Q: What does rev-vdW-DF2 on r2SCAN+rVV10 geometries give for one Na atom on free-standing monolayer 1H-WS2 with two neighbouring S vacancies in the upper face (remark: the same calculation in r2SCAN+rVV10 missed its lab check)?
A: The E_ads at the most favorable site, referenced to the isolated atom, positive for binding is 1.98 eV, the transition-state energy relative to the isolated atom, for passage through the sheet is 5.49 eV, the energy relative to an adatom on the pristine sheet at its deepest site is -1.22 eV and the ΔE_TS for passing through the sheet (ref. adatom on pristine sheet) is 6.24 eV.

Task: estimate the rev-vdW-DF2 on r2SCAN+rVV10 geometries result for lone Sr atom on a substrate-free pristine hexagonal bilayer SiO₂ membrane (remark: the same calculation in r2SCAN+rVV10 missed its lab check).
Answer: E_ads at the most favorable site, referenced to the isolated atom, positive for binding 0.45 eV and transition-state energy relative to the isolated atom, for passage through the sheet 1.16 eV

Q: What does RPBE on r2SCAN+rVV10 geometries give for one Sb atom on free-standing monolayer h-BN with a six-atom hole (one ring) (remark: the same calculation in r2SCAN+rVV10 missed its lab check)?
A: The E_ads at the most favorable site, referenced to the isolated atom, positive for binding is 4.28 eV and the energy relative to an adatom on the pristine sheet at its deepest site is -4.40 eV.

Q: What does r2SCAN+rVV10 give for one Ga atom on free-standing monolayer 1H-MoS2 with Nb in place of one Mo (remark: this method missed its lab check)?
A: The E_ads at the most favorable site, referenced to the isolated atom, positive for binding is 3.33 eV, the transition-state energy relative to the isolated atom, for passage through the sheet is 2.83 eV, the most favourable site energy per Ga atom relative to bulk Ga is -0.30 eV, the formation energy of the pass-through transition state, referenced to bulk Ga is 5.86 eV, the energy relative to an adatom on the pristine sheet at its deepest site is -1.92 eV and the ΔE_TS for passing through the sheet (ref. adatom on pristine sheet) is 4.25 eV.

Q: What does HSE06+rVV10 on r2SCAN+rVV10 geometries give for single titanium adatom on suspended monolayer WSe₂ (1H polytype) without defects (remark: the same calculation in r2SCAN+rVV10 missed its lab check; a lower state that displaces an atom of the sheet isn't counted)?
A: The E_ads at the most favorable site, referenced to the isolated atom, positive for binding is 1.72 eV.

Q: What does RPBE on r2SCAN+rVV10 geometries give for one Fe atom on free-standing monolayer h-BN with a four-atom hole (one N and its three neighbours) whose 6 rim atoms each carry one H (remark: the same calculation in r2SCAN+rVV10 missed its lab check)?
A: The E_ads at the most favorable site, referenced to the isolated atom, positive for binding is -0.10 eV, the transition-state energy relative to the isolated atom, for passage through the sheet is 0.82 eV, the energy relative to an adatom on the pristine sheet at its deepest site is -0.05 eV and the ΔE_TS for passing through the sheet (ref. adatom on pristine sheet) is 0.68 eV.

Task: estimate the r2SCAN+rVV10 result for one Ag adatom on free-standing monolayer 1H-MoS₂ with a 21.8° pentagon-heptagon tilt boundary containing Mo-Mo bonds (remark: this method missed its lab check).
Answer: E_ads at the most favorable site, referenced to the isolated atom, positive for binding 2.49 eV, transition-state energy relative to the isolated atom, for passage through the sheet 0.26 eV, most favourable site energy per Ag atom relative to bulk Ag 0.67 eV, formation energy of the pass-through transition state, referenced to bulk Ag 3.43 eV, energy relative to an adatom on the pristine sheet at its deepest site -1.63 eV and ΔE_TS for passing through the sheet (ref. adatom on pristine sheet) 1.13 eV

Q: What does RPBE on rescaled r2SCAN geometries give for the S-S pair (S on Cu's site) in Cu [Fm-3m] (108-site supercell) (remark: the same calculation in r2SCAN missed its lab check on indium's pairs in Cu and Ag; the two sharing one site, which wasn't tried, may be lower; the interaction reaches far, so further shells and periodic images may matter)?
A: The binding energy E_b in the most energetically favorable arrangement identified (positive values indicate attraction) is 0.332 eV.

Task: estimate the HSE06+rVV10 on r2SCAN+rVV10 geometries result for one Pd atom on free-standing monolayer 1H-MoS2 with a vacancy of one Mo and all its six S neighbours (remark: the same calculation in r2SCAN+rVV10 missed its lab check; the empty opening is metastable).
Answer: E_ads at the most favorable site, referenced to the isolated atom, positive for binding 4.96 eV and energy relative to an adatom on the pristine sheet at its deepest site -2.80 eV

Task: estimate the RPBE on r2SCAN+rVV10 geometries result for one Co atom on free-standing monolayer 1H-MoSe2 with a vacancy of one Mo and all its six Se neighbours (remark: the same calculation in r2SCAN+rVV10 missed its lab check; includes a lasting relaxation of the sheet; the empty opening is metastable).
Answer: E_ads at the most favorable site, referenced to the isolated atom, positive for binding 4.89 eV and energy relative to an adatom on the pristine sheet at its deepest site -3.31 eV

Q: What does RPBE on r2SCAN+rVV10 geometries give for Au single atom on defective free-standing 1H-WSe₂ monolayer with a four-atom vacancy (1 W + 3 neighbouring Se) cut from the upper side (remark: the same calculation in r2SCAN+rVV10 missed its lab check)?
A: The E_ads at the most favorable site, referenced to the isolated atom, positive for binding is 2.34 eV, the transition-state energy relative to the isolated atom, for passage through the sheet is -1.97 eV, the energy relative to an adatom on the pristine sheet at its deepest site is -2.09 eV and the ΔE_TS for passing through the sheet (ref. adatom on pristine sheet) is -1.72 eV.

Q: What does rev-vdW-DF2 on r2SCAN+rVV10 geometries give for single Ta atom on freestanding pristine monolayer HfS₂ in the 1T phase (remark: the same calculation in r2SCAN+rVV10 missed its lab check; may not be converged)?
A: The E_ads at the most favorable site, referenced to the isolated atom, positive for binding is 5.51 eV and the transition-state energy relative to the isolated atom, for passage through the sheet is -3.16 eV.

Task: estimate the RPBE on r2SCAN+rVV10 geometries result for one Zn atom on free-standing monolayer 1H-WS2 with one S vacancy in the upper face (remark: the same calculation in r2SCAN+rVV10 missed its lab check).
Answer: E_ads at the most favorable site, referenced to the isolated atom, positive for binding -0.51 eV, transition-state energy relative to the isolated atom, for passage through the sheet 6.10 eV, energy relative to an adatom on the pristine sheet at its deepest site 0.38 eV and ΔE_TS for passing through the sheet (ref. adatom on pristine sheet) 5.97 eV

Task: estimate the HSE06+rVV10 on r2SCAN+rVV10 geometries result for one Ru atom on a free-standing h-BN sheet, one layer thick, with a 21.8° grain boundary built from 5-7 dislocation cores with N-N bonds (remark: the same calculation in r2SCAN+rVV10 missed its lab check).
Answer: E_ads at the most favorable site, referenced to the isolated atom, positive for binding 1.45 eV and energy relative to an adatom on the pristine sheet at its deepest site -0.65 eV

Task: estimate the RPBE on r2SCAN+rVV10 geometries result for Ca single atom on defective free-standing 1H-MoS₂ monolayer with a four-atom vacancy (1 Mo + 3 neighbouring S) cut from the upper side (remark: the same calculation in r2SCAN+rVV10 missed its lab check).
Answer: E_ads at the most favorable site, referenced to the isolated atom, positive for binding 3.35 eV, transition-state energy relative to the isolated atom, for passage through the sheet -2.08 eV, energy relative to an adatom on the pristine sheet at its deepest site -2.60 eV and ΔE_TS for passing through the sheet (ref. adatom on pristine sheet) -1.33 eV

Task: estimate the r2SCAN+rVV10 result for one Ni atom on free-standing monolayer h-BN with a single B vacancy, at 4% biaxial tension (remark: this method missed its lab check).
Answer: E_ads at the most favorable site, referenced to the isolated atom, positive for binding 8.13 eV, transition-state energy relative to the isolated atom, for passage through the sheet -7.84 eV, most favourable site energy per Ni atom relative to bulk Ni -3.28 eV, formation energy of the pass-through transition state, referenced to bulk Ni -2.99 eV, energy relative to an adatom on the pristine sheet at its deepest site -7.17 eV and ΔE_TS for passing through the sheet (ref. adatom on pristine sheet) -6.88 eV

Task: estimate the r2SCAN+rVV10 result for one Cu adatom on freestanding perfect 1H-MoS₂ monolayer with the in-plane lattice expanded by 6% biaxially (remark: this method missed its lab check).
Answer: E_ads at the most favorable site, referenced to the isolated atom, positive for binding 2.55 eV, transition-state energy relative to the isolated atom, for passage through the sheet -0.51 eV, most favourable site energy per Cu atom relative to bulk Cu 1.58 eV and formation energy of the pass-through transition state, referenced to bulk Cu 3.62 eV

Task: estimate the PBEsol on rescaled r2SCAN geometries result for the Cu-F pair (Cu on Al's site and F off-centre on a vacant Al site) in Al [Fm-3m] (108-site supercell, 4.26 Å apart, on lattice sites 2.82 Å apart, sharing no host neighbours, F beside 3 Al) (remark: the same calculation in r2SCAN missed its lab check on indium's pairs in Cu and Ag; takes r2SCAN's k-mesh correction, which is too large for this functional; may include binding to the vacancy beside F; may not be converged with the k-mesh).
Answer: E_b (positive if bound) 0.041 eV

Task: estimate the rev-vdW-DF2 on r2SCAN+rVV10 geometries result for individual Sb atom on a free-standing 1H-MoS₂ membrane with a single-atom Mo vacancy (remark: the same calculation in r2SCAN+rVV10 missed its lab check).
Answer: E_ads at the most favorable site, referenced to the isolated atom, positive for binding 4.38 eV, transition-state energy relative to the isolated atom, for passage through the sheet -1.98 eV, energy relative to an adatom on the pristine sheet at its deepest site -3.88 eV and ΔE_TS for passing through the sheet (ref. adatom on pristine sheet) -1.49 eV

Q: What does RPBE on r2SCAN+rVV10 geometries give for one Au atom on a free-standing 1H-MoS₂ monolayer with a top-bottom S vacancy pair at the closest possible separation (remark: the same calculation in r2SCAN+rVV10 missed its lab check)?
A: The E_ads at the most favorable site, referenced to the isolated atom, positive for binding is 1.78 eV, the transition-state energy relative to the isolated atom, for passage through the sheet is 1.95 eV, the energy relative to an adatom on the pristine sheet at its deepest site is -1.45 eV and the ΔE_TS for passing through the sheet (ref. adatom on pristine sheet) is 2.28 eV.

Task: estimate the r2SCAN+rVV10 on rev-vdW-DF2 geometries result for one V atom on free-standing monolayer 1H-TaS2 with one Ta vacancy (remark: this method missed its lab check; noisy, as this method makes the sheet falsely magnetic).
Answer: E_ads at the most favorable site, referenced to the isolated atom, positive for binding 10.46 eV and energy relative to an adatom on the pristine sheet at its deepest site -5.92 eV

Q: What does HSE06+rVV10 on r2SCAN+rVV10 geometries give for one W atom on a free-standing GaSe monolayer missing one Se atom from its upper face (remark: the same calculation in r2SCAN+rVV10 missed its lab check)?
A: The E_ads at the most favorable site, referenced to the isolated atom, positive for binding is 6.62 eV, the transition-state energy relative to the isolated atom, for passage through the sheet is -1.34 eV, the energy relative to an adatom on the pristine sheet at its deepest site is -5.63 eV and the ΔE_TS for passing through the sheet (ref. adatom on pristine sheet) is -0.34 eV.

Q: What does HSE06+rVV10 on r2SCAN+rVV10 geometries give for a single Y atom on freestanding graphene containing a 21.8° tilt grain boundary composed of 5-7 rings (remark: the same calculation in r2SCAN+rVV10 missed its lab check)?
A: The E_ads at the most favorable site, referenced to the isolated atom, positive for binding is 2.97 eV, the transition-state energy relative to the isolated atom, for passage through the sheet is 4.24 eV, the energy relative to an adatom on the pristine sheet at its deepest site is -1.28 eV and the ΔE_TS for passing through the sheet (ref. adatom on pristine sheet) is 5.94 eV.

Q: What does r2SCAN+rVV10 give for individual Hf atom on a free-standing 1H-WSe₂ membrane with a single-atom W vacancy (remark: this method missed its lab check)?
A: The E_ads at the most favorable site, referenced to the isolated atom, positive for binding is 13.21 eV, the most favourable site energy per Hf atom relative to bulk Hf is -6.52 eV and the energy relative to an adatom on the pristine sheet at its deepest site is -11.43 eV.